Computed values

Formula	Theory	Remark	Result
melt-quenched amorphous Al34.6Si8.7O31.8N25	r2SCAN with HSE06's shift	a learned potential made the glass	computed Tauc gap energy E_T 4.64 eV; refractive index at 633 nm 1.862
melt-quenched amorphous Hf-Al-Mg-O (cation ratio Hf:Al:Mg = 82:10:8)	r2SCAN+rVV10	a learned potential made the glass	mass density (ρ) 8.786 g/cm³; tensile modulus 158 GPa; mean number of nearest neighbours around a cation 6.21; average distance between bonded atoms 2.079 Å; energy of formation from the elements -3.64 eV/atom
amorphous Hf80Y12Sr8 oxynitride with 6% N	r2SCAN+rVV10	a learned potential made the glass	mass density (ρ) 8.437 g/cm³; tensile modulus 123 GPa; mean number of nearest neighbours around a cation 6.26; average distance between bonded atoms 2.174 Å; energy of formation from the elements -3.59 eV/atom
melt-quenched amorphous Ti-La-O (cation ratio Ti:La = 87:13)	r2SCAN with HSE06's shift	a learned potential made the glass	computed Tauc gap energy E_T 4.17 eV; refractive index at 633 nm 2.321
amorphous Ge27As12Te61	r2SCAN with HSE06's shift	a learned potential made the glass; this method failed a lab check: Tauc gap, between like materials	computed Tauc gap energy E_T 0.593 eV
melt-quenched amorphous B-Al-Zr-O (cation ratio B:Al:Zr = 62:33:5)	r2SCAN+rVV10	a learned potential made the glass	mass density (ρ) 2.452 g/cm³; tensile modulus 62.6 GPa; mean number of nearest neighbours around a cation 3.73; average distance between bonded atoms 1.617 Å; energy of formation from the elements -2.79 eV/atom
melt-quenched amorphous SiB0.326C0.239N0.609 (ρ = 2.865 g/cm³)	r2SCAN+rVV10	a learned potential made the glass	tensile modulus 239 GPa; mean coordination 3.73; average distance between bonded atoms 1.870 Å; energy of formation from the elements -0.358 eV/atom; pressure P 2.4 GPa
melt-quenched amorphous Se-As-S (27 at.% As and 5 at.% S, balance Se)	r2SCAN+rVV10	a learned potential made the glass	mass density (ρ) 4.247 g/cm³; tensile modulus 13.0 GPa; mean coordination 2.27; average distance between bonded atoms 2.395 Å; energy of formation from the elements 0.00364 eV/atom
amorphous Ge22In6Se72	r2SCAN+rVV10	a learned potential made the glass	mass density (ρ) 4.332 g/cm³; tensile modulus 16.6 GPa; mean coordination 2.63; average distance between bonded atoms 2.425 Å; energy of formation from the elements -0.201 eV/atom
melt-quenched amorphous Te-As-Sb-Se-Ge (27 at.% As, 16 at.% Sb, 8.8 at.% Se and 8 at.% Ge, balance Te)	HSE	a learned potential made the glass	computed band gap excluding tail states 1.42 eV
melt-quenched amorphous Se-Ge-In (25 at.% Ge and 7 at.% In, balance Se)	r²SCAN	a learned potential made the glass	low-frequency dielectric constant 9.65
amorphous Fe73B15Co12	r²SCAN	a learned potential made the glass	mass density (ρ) 7.555 g/cm³; mean coordination 12.4; average distance between bonded atoms 2.496 Å; energy of formation from the elements 0.0432 eV/atom
melt-quenched amorphous S-Se-Ge (27 at.% Se and 15 at.% Ge, balance S)	r²SCAN	a learned potential made the glass	low-frequency dielectric constant 5.86
amorphous In35Mg29Sn23Hf13 oxide	r2SCAN with HSE06's shift	a learned potential made the glass	refractive index at 633 nm 1.994
melt-quenched amorphous Si36.7Mg3.2O27N33.1	r2SCAN with HSE06's shift	a learned potential made the glass	computed Tauc gap energy E_T 5.05 eV; refractive index at 633 nm 1.831
amorphous Al37B37Si26 oxide	r2SCAN with HSE06's shift	a learned potential made the glass	computed Tauc gap energy E_T 6.80 eV; refractive index at 633 nm 1.528
melt-quenched amorphous Al18.3Hf10La8.7Y4.6O40.9N17.5	r2SCAN with HSE06's shift	a learned potential made the glass	computed Tauc gap energy E_T 4.04 eV; refractive index at 633 nm 2.080
melt-quenched amorphous Hf-Nb-Si-O (cation ratio Hf:Nb:Si = 77:16:7)	r²SCAN	a learned potential made the glass	low-frequency dielectric constant 17.9
melt-quenched amorphous Hf-Al-O (cation ratio Hf:Al = 87:13)	r2SCAN+rVV10	a learned potential made the glass	mass density (ρ) 8.880 g/cm³; tensile modulus 153 GPa; mean number of nearest neighbours around a cation 6.21; average distance between bonded atoms 2.080 Å; energy of formation from the elements -3.67 eV/atom
melt-quenched amorphous Te-Sb (18 at.% Sb, balance Te)	r2SCAN+rVV10	a learned potential made the glass	mass density (ρ) 5.837 g/cm³; tensile modulus 19.3 GPa; mean coordination 2.50; average distance between bonded atoms 2.886 Å; energy of formation from the elements 0.0735 eV/atom
amorphous Ta54Ge22Nb18Pb6 oxide	r2SCAN with HSE06's shift	a learned potential made the glass	computed Tauc gap energy E_T 4.48 eV; refractive index at 633 nm 2.039
melt-quenched amorphous Te-Ge-Sb (13 at.% Ge and 9 at.% Sb, balance Te)	r2SCAN with HSE06's shift	a learned potential made the glass; this method failed a lab check: Tauc gap, between like materials	computed Tauc gap energy E_T 0.499 eV
melt-quenched amorphous Ta-Bi-Al-O (cation ratio Ta:Bi:Al = 61:29:10)	r2SCAN+rVV10	a learned potential made the glass	mass density (ρ) 7.841 g/cm³; tensile modulus 79.1 GPa; mean number of nearest neighbours around a cation 5.65; average distance between bonded atoms 2.067 Å; energy of formation from the elements -2.66 eV/atom
melt-quenched amorphous Ge-Te-Ag (45 at.% Te and 5 at.% Ag, balance Ge)	r2SCAN+rVV10	a learned potential made the glass	mass density (ρ) 5.670 g/cm³; tensile modulus 33.8 GPa; mean coordination 3.34; average distance between bonded atoms 2.695 Å; energy of formation from the elements 0.0857 eV/atom